Relaxed structures from a DFT study of Cl at the Σ5 (310)[001] symmetric tilt grain boundary in bcc W

They can include metastable forms and reference structures, such as a clean host or a free molecule. Learned potentials proposed many of the starting structures, and made any amorphous part.

A slab (ClW130), relaxed in r2SCAN with the first 15 atoms held:
131
Lattice="7.9225 5.0106 0 -7.9225 5.0106 0 0 0 37.97" pbc="T T F"
W -0.352 1.51 18.25
W -5.105 6.521 18.25
W -1.937 6.521 18.25
W 1.232 6.521 18.25
W 4.401 6.521 18.25
W -6.332 4.482 19.484
W -3.163 4.482 19.484
W 0.006 4.482 19.484
W 3.174 4.482 19.484
W 6.343 4.482 19.484
W 0.369 1.511 20.71
W -4.384 6.522 20.71
W -1.216 6.522 20.71
W 1.953 6.522 20.71
W 5.122 6.522 20.71
W -6.628 5.438 6.497
W -3.459 5.438 6.497
W -0.29 5.438 6.497
W 2.879 5.438 6.497
W 6.048 5.438 6.497
W -5.046 3.554 7.309
W -1.877 3.554 7.309
W 1.292 3.554 7.309
W 4.461 3.554 7.309
W -0.293 8.564 7.309
W -0.291 1.513 8.282
W -5.045 6.524 8.282
W -1.876 6.524 8.282
W 1.293 6.524 8.282
W 4.462 6.524 8.282
W -6.627 4.502 9.321
W -3.458 4.502 9.321
W -0.289 4.502 9.321
W 2.88 4.502 9.321
W 6.049 4.502 9.321
W -1.874 2.493 10.307
W 1.295 2.493 10.307
W -3.458 7.504 10.307
W -0.289 7.504 10.307
W 2.88 7.504 10.307
W -0.293 0.5 11.31
W -5.046 5.51 11.31
W -1.877 5.51 11.31
W 1.292 5.51 11.31
W 4.461 5.51 11.31
W -3.465 3.51 12.311
W -0.296 3.51 12.311
W 2.873 3.51 12.311
W -1.88 8.521 12.311
W 1.289 8.521 12.311
W -1.874 1.505 13.316
W 1.295 1.505 13.316
W -3.458 6.515 13.316
W -0.289 6.515 13.316
W 2.88 6.515 13.316
W -5.042 4.514 14.317
W -1.873 4.514 14.317
W 1.296 4.514 14.317
W 4.465 4.515 14.317
W -0.288 9.525 14.317
W -3.462 2.517 15.304
W -0.293 2.517 15.304
W 2.876 2.517 15.304
W -1.877 7.527 15.304
W 1.292 7.527 15.304
W -6.629 5.504 16.316
W -3.46 5.504 16.316
W -0.291 5.504 16.316
W 2.877 5.504 16.317
W 6.047 5.504 16.316
W -5.04 3.517 17.337
W -1.871 3.517 17.337
W 1.298 3.517 17.337
W 4.467 3.517 17.336
W -0.286 8.528 17.337
W -4.455 3.518 21.631
W -1.286 3.519 21.631
W 1.883 3.519 21.631
W 5.052 3.518 21.631
W 0.298 8.529 21.631
W -6.035 5.505 22.65
W -2.866 5.505 22.65
W 3.471 5.505 22.65
W 6.641 5.505 22.65
W 0.303 5.505 22.65
W -2.866 2.516 23.659
W 0.303 2.516 23.66
W 3.474 2.516 23.659
W -1.28 7.527 23.659
W 1.889 7.526 23.658
W -1.284 4.512 24.65
W 1.885 4.512 24.648
W 5.055 4.512 24.65
W 0.301 9.523 24.65
W -4.452 4.513 24.65
W -1.285 1.504 25.647
W 1.885 1.505 25.647
W -2.867 6.515 25.647
W 0.3 6.516 25.649
W 3.47 6.516 25.649
W -2.862 3.508 26.657
W 0.305 3.507 26.657
W 3.473 3.507 26.657
W -1.282 8.518 26.657
W 1.889 8.517 26.652
W 0.301 0.488 27.654
W -4.445 5.498 27.654
W -1.281 5.5 27.655
W 1.89 5.498 27.652
W 5.06 5.5 27.655
W -1.283 2.493 28.645
W 1.889 2.491 28.636
W -2.863 7.504 28.645
W 0.298 7.511 28.645
W 3.478 7.511 28.645
W -6.038 4.519 29.669
W -2.875 4.516 29.694
W 0.289 4.509 29.684
W 3.482 4.509 29.685
W 6.644 4.516 29.695
W 1.885 6.543 30.594
W 0.293 1.55 30.651
W -4.446 6.561 30.651
W -1.269 6.57 30.659
W 5.04 6.572 30.659
W -4.517 3.449 31.537
W -1.291 3.422 31.469
W 1.889 3.429 31.452
W 5.069 3.421 31.469
W 0.372 8.461 31.538
Cl -6.035 3.862 33.483

A slab (ClW130), relaxed in r2SCAN with the first 15 atoms held:
131
Lattice="7.9225 5.0106 0 -7.9225 5.0106 0 0 0 37.97" pbc="T T F"
W -0.352 1.51 18.25
W -5.105 6.521 18.25
W -1.937 6.521 18.25
W 1.232 6.521 18.25
W 4.401 6.521 18.25
W -6.332 4.482 19.484
W -3.163 4.482 19.484
W 0.006 4.482 19.484
W 3.174 4.482 19.484
W 6.343 4.482 19.484
W 0.369 1.511 20.71
W -4.384 6.522 20.71
W -1.216 6.522 20.71
W 1.953 6.522 20.71
W 5.122 6.522 20.71
W -6.628 5.439 6.496
W -3.459 5.439 6.496
W -0.29 5.439 6.496
W 2.879 5.439 6.496
W 6.048 5.439 6.496
W -5.046 3.554 7.309
W -1.877 3.554 7.309
W 1.292 3.554 7.309
W 4.461 3.554 7.309
W -0.293 8.565 7.309
W -0.291 1.514 8.281
W -5.045 6.524 8.281
W -1.876 6.524 8.281
W 1.293 6.524 8.281
W 4.462 6.524 8.281
W -6.627 4.502 9.321
W -3.458 4.502 9.321
W -0.289 4.502 9.321
W 2.88 4.502 9.321
W 6.049 4.502 9.321
W -1.874 2.494 10.307
W 1.295 2.494 10.307
W -3.458 7.504 10.307
W -0.289 7.504 10.307
W 2.88 7.504 10.307
W -0.293 0.5 11.31
W -5.046 5.511 11.31
W -1.877 5.511 11.31
W 1.292 5.511 11.31
W 4.461 5.511 11.31
W -3.464 3.511 12.31
W -0.295 3.511 12.31
W 2.873 3.511 12.31
W -1.88 8.521 12.31
W 1.289 8.521 12.31
W -1.874 1.505 13.316
W 1.295 1.505 13.316
W -3.458 6.516 13.316
W -0.289 6.516 13.316
W 2.88 6.516 13.316
W -5.042 4.515 14.317
W -1.873 4.515 14.317
W 1.296 4.515 14.317
W 4.465 4.515 14.317
W -0.288 9.525 14.317
W -3.462 2.517 15.304
W -0.293 2.517 15.304
W 2.876 2.517 15.304
W -1.877 7.527 15.304
W 1.292 7.527 15.304
W -6.629 5.504 16.316
W -3.46 5.504 16.316
W -0.291 5.505 16.316
W 2.878 5.504 16.316
W 6.047 5.504 16.316
W -5.039 3.517 17.337
W -1.87 3.517 17.337
W 1.298 3.517 17.337
W 4.467 3.517 17.336
W -0.286 8.528 17.336
W -4.455 3.519 21.631
W -1.286 3.519 21.631
W 1.883 3.519 21.631
W 5.052 3.519 21.631
W 0.298 8.529 21.632
W -6.036 5.506 22.65
W 3.472 5.505 22.65
W -2.867 5.505 22.65
W 0.303 5.506 22.65
W 6.641 5.506 22.65
W -2.865 2.516 23.659
W 0.304 2.516 23.66
W 3.473 2.516 23.659
W -1.28 7.527 23.659
W 1.888 7.527 23.659
W -1.283 4.513 24.649
W 1.885 4.513 24.649
W -4.453 4.512 24.651
W 5.055 4.513 24.651
W 0.301 9.524 24.651
W -1.284 1.505 25.648
W 1.885 1.505 25.647
W -2.868 6.516 25.647
W 3.469 6.516 25.647
W 0.3 6.516 25.651
W -2.864 3.508 26.656
W 0.305 3.507 26.657
W 3.473 3.507 26.656
W -1.28 8.517 26.655
W 1.889 8.517 26.655
W 0.305 0.484 27.66
W -4.449 5.499 27.653
W -1.28 5.501 27.654
W 1.89 5.501 27.654
W 5.059 5.499 27.653
W -1.279 2.491 28.64
W 1.887 2.492 28.64
W -2.864 7.506 28.642
W 0.304 7.513 28.648
W 3.472 7.506 28.642
W -6.043 4.514 29.691
W -2.876 4.515 29.684
W 0.301 4.52 29.688
W 3.476 4.515 29.685
W 6.643 4.513 29.691
W 0.3 1.546 30.645
W -4.451 6.564 30.649
W -1.281 6.569 30.648
W 1.881 6.57 30.647
W 5.052 6.565 30.65
W -4.422 3.433 31.468
W -1.266 3.426 31.461
W 1.875 3.425 31.461
W 5.03 3.432 31.468
W 0.304 8.451 31.59
Cl 0.319 9.014 33.811

A slab (ClW129), relaxed in r2SCAN with the first 15 atoms held:
130
Lattice="7.9225 5.0106 0 -7.9225 5.0106 0 0 0 37.97" pbc="T T F"
W -0.352 1.51 18.25
W -5.105 6.521 18.25
W -1.937 6.521 18.25
W 1.232 6.521 18.25
W 4.401 6.521 18.25
W -6.332 4.482 19.484
W -3.163 4.482 19.484
W 0.006 4.482 19.484
W 3.174 4.482 19.484
W 6.343 4.482 19.484
W 0.369 1.511 20.71
W -4.384 6.522 20.71
W -1.216 6.522 20.71
W 1.953 6.522 20.71
W 5.122 6.522 20.71
W -6.628 5.44 6.496
W -3.459 5.439 6.496
W -0.29 5.439 6.496
W 2.879 5.439 6.496
W 6.048 5.439 6.496
W -5.046 3.555 7.309
W -1.877 3.555 7.309
W 1.292 3.555 7.309
W 4.461 3.555 7.309
W -0.293 8.566 7.309
W -0.291 1.514 8.282
W -5.045 6.525 8.282
W -1.876 6.525 8.282
W 1.293 6.525 8.282
W 4.462 6.525 8.282
W -6.627 4.503 9.321
W -3.458 4.503 9.321
W -0.289 4.503 9.321
W 2.88 4.502 9.321
W 6.049 4.503 9.321
W -1.874 2.494 10.307
W 1.295 2.494 10.307
W -3.458 7.505 10.307
W -0.289 7.505 10.307
W 2.88 7.505 10.307
W -0.293 0.5 11.31
W -5.046 5.511 11.31
W -1.877 5.511 11.31
W 1.292 5.511 11.31
W 4.461 5.511 11.31
W -3.465 3.511 12.31
W -0.295 3.511 12.311
W 2.873 3.511 12.311
W -1.88 8.522 12.311
W 1.289 8.522 12.311
W -1.874 1.506 13.316
W 1.295 1.505 13.316
W -3.458 6.516 13.316
W -0.289 6.516 13.316
W 2.88 6.516 13.316
W -5.042 4.515 14.317
W -1.873 4.515 14.317
W 1.296 4.515 14.317
W 4.465 4.515 14.317
W -0.288 9.526 14.317
W -3.462 2.517 15.304
W -0.293 2.517 15.304
W 2.876 2.517 15.304
W -1.877 7.527 15.304
W 1.292 7.527 15.304
W -6.629 5.505 16.316
W -3.46 5.505 16.316
W -0.291 5.504 16.316
W 2.877 5.504 16.317
W 6.047 5.505 16.316
W -5.04 3.517 17.336
W -1.871 3.518 17.336
W 1.299 3.517 17.337
W 4.468 3.518 17.337
W -0.286 8.528 17.336
W -4.455 3.519 21.631
W -1.286 3.52 21.63
W 1.884 3.519 21.633
W 5.052 3.518 21.629
W 0.299 8.53 21.634
W -6.035 5.505 22.648
W 0.303 5.504 22.648
W 6.641 5.505 22.649
W -2.866 5.507 22.651
W 3.472 5.506 22.651
W -2.865 2.515 23.659
W 0.302 2.517 23.659
W 3.472 2.515 23.66
W -1.28 7.524 23.661
W 1.89 7.526 23.659
W -4.452 4.51 24.646
W -1.283 4.509 24.645
W 5.056 4.513 24.648
W 1.884 4.515 24.652
W 0.302 9.526 24.653
W -1.286 1.503 25.648
W 1.885 1.507 25.642
W 0.303 6.515 25.646
W 3.474 6.515 25.649
W -2.865 6.515 25.658
W 3.481 3.503 26.649
W -2.862 3.509 26.655
W 0.306 3.509 26.66
W -1.282 8.511 26.654
W 1.887 8.516 26.653
W -4.448 5.505 27.631
W -1.283 5.509 27.638
W 0.297 0.485 27.66
W 1.896 5.496 27.658
W 5.056 5.489 27.663
W -1.286 2.496 28.637
W 1.891 2.493 28.636
W 0.303 7.497 28.646
W 3.477 7.514 28.631
W -2.856 7.517 28.693
W -6.014 4.545 29.668
W -2.859 4.527 29.707
W 0.305 4.523 29.699
W 3.474 4.509 29.673
W 6.654 4.507 29.669
W 0.277 1.519 30.645
W -1.23 6.531 30.604
W -4.558 6.572 30.563
W 1.936 6.573 30.606
W 5.055 6.563 30.635
W -1.312 3.365 31.486
W -4.424 3.455 31.456
W 1.837 3.485 31.46
W 0.314 8.486 31.491
Cl -1.167 7.304 33.01

A slab (ClW129), relaxed in r2SCAN with the first 15 atoms held:
130
Lattice="7.9225 5.0106 0 -7.9225 5.0106 0 0 0 37.97" pbc="T T F"
W -0.352 1.51 18.25
W -5.105 6.521 18.25
W -1.937 6.521 18.25
W 1.232 6.521 18.25
W 4.401 6.521 18.25
W -6.332 4.482 19.484
W -3.163 4.482 19.484
W 0.006 4.482 19.484
W 3.174 4.482 19.484
W 6.343 4.482 19.484
W 0.369 1.511 20.71
W -4.384 6.522 20.71
W -1.216 6.522 20.71
W 1.953 6.522 20.71
W 5.122 6.522 20.71
W -6.629 5.439 6.496
W -3.459 5.439 6.496
W -0.291 5.439 6.496
W 2.878 5.439 6.496
W 6.047 5.439 6.496
W -5.047 3.554 7.308
W -1.878 3.554 7.308
W 1.291 3.554 7.308
W 4.46 3.554 7.308
W -0.293 8.565 7.308
W -0.291 1.513 8.281
W -5.045 6.524 8.281
W -1.876 6.524 8.281
W 1.293 6.524 8.281
W 4.462 6.524 8.281
W -6.628 4.502 9.32
W -3.459 4.502 9.32
W -0.29 4.502 9.32
W 2.879 4.502 9.32
W 6.048 4.502 9.32
W -1.874 2.493 10.306
W 1.295 2.493 10.306
W -3.459 7.504 10.306
W -0.29 7.504 10.306
W 2.879 7.504 10.306
W -0.293 0.5 11.309
W -5.046 5.51 11.309
W -1.877 5.51 11.309
W 1.291 5.51 11.309
W 4.46 5.51 11.309
W -3.465 3.51 12.31
W -0.296 3.51 12.31
W 2.873 3.51 12.31
W -1.88 8.521 12.31
W 1.289 8.521 12.31
W -1.874 1.505 13.316
W 1.295 1.505 13.316
W -3.458 6.515 13.316
W -0.289 6.515 13.316
W 2.88 6.516 13.316
W -5.042 4.515 14.317
W -1.873 4.515 14.317
W 1.296 4.515 14.317
W 4.465 4.515 14.317
W -0.289 9.525 14.317
W -3.462 2.517 15.303
W -0.293 2.517 15.304
W 2.876 2.517 15.304
W -1.877 7.527 15.303
W 1.291 7.527 15.303
W -6.629 5.504 16.316
W -3.46 5.504 16.316
W -0.292 5.504 16.316
W 2.877 5.504 16.317
W 6.047 5.504 16.316
W -5.04 3.517 17.336
W -1.871 3.518 17.336
W 1.298 3.517 17.337
W 4.467 3.518 17.336
W -0.286 8.528 17.336
W -4.456 3.519 21.63
W -1.286 3.519 21.628
W 1.883 3.519 21.633
W 5.052 3.519 21.63
W 0.298 8.53 21.633
W -6.036 5.505 22.647
W 0.303 5.503 22.646
W 3.471 5.505 22.649
W 6.641 5.506 22.648
W -2.867 5.507 22.653
W -2.866 2.515 23.658
W 0.301 2.517 23.661
W 3.471 2.514 23.659
W -1.28 7.525 23.66
W 1.89 7.527 23.66
W -4.453 4.51 24.646
W -1.285 4.51 24.646
W 5.054 4.513 24.648
W 1.883 4.516 24.652
W 0.302 9.525 24.652
W -1.288 1.504 25.647
W 1.883 1.506 25.64
W 0.3 6.516 25.64
W 3.471 6.515 25.648
W -2.869 6.516 25.662
W 3.477 3.504 26.649
W -1.284 8.515 26.649
W -2.865 3.509 26.654
W 0.308 3.509 26.662
W 1.885 8.52 26.661
W -4.449 5.513 27.642
W -1.281 5.514 27.641
W 0.299 0.487 27.658
W 1.894 5.498 27.659
W 5.058 5.49 27.662
W -1.284 2.499 28.631
W 1.893 2.487 28.634
W 0.297 7.497 28.634
W 3.473 7.509 28.631
W -2.867 7.521 28.69
W -6.026 4.531 29.686
W -2.869 4.492 29.686
W 0.288 4.531 29.689
W 3.461 4.511 29.665
W 6.644 4.511 29.663
W 0.27 1.541 30.626
W -4.483 6.546 30.628
W 5.054 6.548 30.636
W -1.258 6.551 30.626
W 1.914 6.554 30.627
W 1.81 3.517 31.448
W 0.381 8.53 31.447
W -4.414 3.382 31.486
W -1.316 3.38 31.486
Cl -2.866 6.965 32.541

A slab (ClW129), relaxed in r2SCAN with the first 15 atoms held:
130
Lattice="7.9225 5.0106 0 -7.9225 5.0106 0 0 0 37.97" pbc="T T F"
W -0.352 1.51 18.25
W -5.105 6.521 18.25
W -1.937 6.521 18.25
W 1.232 6.521 18.25
W 4.401 6.521 18.25
W -6.332 4.482 19.484
W -3.163 4.482 19.484
W 0.006 4.482 19.484
W 3.174 4.482 19.484
W 6.343 4.482 19.484
W 0.369 1.511 20.71
W -4.384 6.522 20.71
W -1.216 6.522 20.71
W 1.953 6.522 20.71
W 5.122 6.522 20.71
Cl -3.452 6.003 4.153
W -3.459 5.443 6.376
W -6.655 5.435 6.496
W -0.263 5.435 6.496
W 2.894 5.429 6.503
W 6.032 5.429 6.502
W 4.461 3.549 7.32
W -5.043 3.56 7.319
W -1.881 3.561 7.319
W 1.29 3.557 7.317
W -0.291 8.568 7.317
W -0.284 1.507 8.28
W -5.04 6.516 8.273
W -1.881 6.517 8.274
W 1.285 6.518 8.281
W 4.462 6.523 8.277
W -6.627 4.499 9.321
W -3.459 4.505 9.315
W -0.291 4.499 9.321
W 2.881 4.495 9.322
W 6.047 4.495 9.322
W -1.874 2.492 10.311
W 1.295 2.491 10.312
W -3.458 7.497 10.305
W -0.29 7.501 10.312
W 2.879 7.503 10.311
W -0.293 0.499 11.31
W -5.046 5.509 11.311
W -1.877 5.509 11.311
W 1.293 5.51 11.31
W 4.461 5.51 11.308
W -3.465 3.51 12.308
W -0.296 3.509 12.311
W 2.874 3.509 12.311
W -1.881 8.52 12.311
W 1.289 8.52 12.311
W -1.874 1.504 13.318
W 1.296 1.504 13.316
W -3.458 6.515 13.316
W -0.29 6.514 13.316
W 2.88 6.514 13.318
W -5.041 4.514 14.317
W -1.873 4.514 14.318
W 1.296 4.514 14.317
W 4.465 4.514 14.317
W -0.288 9.524 14.317
W -3.462 2.517 15.304
W -0.293 2.516 15.304
W 2.876 2.517 15.304
W -1.877 7.527 15.304
W 1.292 7.527 15.304
W -6.629 5.504 16.316
W -3.46 5.504 16.316
W -0.291 5.503 16.317
W 2.877 5.504 16.317
W 6.047 5.504 16.317
W -5.04 3.517 17.337
W -1.871 3.517 17.337
W 1.299 3.517 17.337
W 4.468 3.517 17.337
W -0.286 8.527 17.337
W -4.455 3.52 21.631
W -1.286 3.519 21.63
W 1.884 3.519 21.633
W 5.052 3.518 21.63
W 0.299 8.53 21.634
W -6.036 5.505 22.648
W 0.303 5.504 22.648
W 6.641 5.505 22.649
W -2.866 5.507 22.652
W 3.472 5.505 22.65
W -2.865 2.515 23.661
W 0.302 2.516 23.66
W 3.471 2.514 23.661
W -1.279 7.526 23.661
W 1.89 7.527 23.659
W -4.453 4.509 24.646
W -1.284 4.509 24.645
W 5.054 4.512 24.649
W 1.883 4.516 24.653
W 0.302 9.525 24.654
W -1.288 1.503 25.647
W 1.883 1.506 25.643
W 0.302 6.516 25.644
W 3.472 6.514 25.648
W -2.869 6.514 25.66
W -2.864 3.508 26.659
W 0.306 3.508 26.657
W 3.481 3.502 26.651
W -1.287 8.513 26.652
W 1.889 8.518 26.656
W -4.446 5.508 27.63
W -1.284 5.507 27.629
W 0.294 0.484 27.66
W 1.899 5.495 27.661
W 5.058 5.489 27.667
W -1.289 2.502 28.633
W 1.888 2.484 28.638
W 0.301 7.494 28.638
W 3.478 7.512 28.634
W -2.867 7.52 28.694
W -6.048 4.521 29.685
W -2.868 4.538 29.703
W 0.311 4.521 29.688
W 3.471 4.504 29.68
W 6.634 4.504 29.68
W 0.251 1.541 30.642
W -4.567 6.557 30.565
W -1.17 6.563 30.563
W 1.934 6.553 30.642
W 5.054 6.56 30.635
W -4.401 3.412 31.475
W -1.33 3.41 31.475
W 1.826 3.488 31.46
W 0.367 8.501 31.459
